r2SCAN predicts that La₂Tm₃Ru₂ (space group P1̄, no. 2) has a calculated density of 8.83 g/cm^3, an energy relative to the most stable decomposition products of 24 meV per atom and a D(E_F) of 0.83 per eV per atom.

r2SCAN gives ZnTiN₂ (space group Pna2₁, no. 33) a calculated density of 4.90 g/cm^3, an energy relative to the most stable decomposition products of -57 meV per atom and a cohesive energy (E_coh) of 5.00 eV per atom.

r2SCAN gives NaCa₂Ta₃O₁₀ (space group P2₁, no. 4) a calculated density of 6.16 g/cm^3, an energy relative to the most stable decomposition products of 32 meV per atom and a cohesive energy (E_coh) of 6.76 eV per atom.

r2SCANh predicts that Bi₅Ti₂Ta₁₅Nb₂O₅₄ (space group P1, no. 1) has a calculated density of 8.37 g/cm^3 and an energy relative to the most stable decomposition products of 42 meV per atom.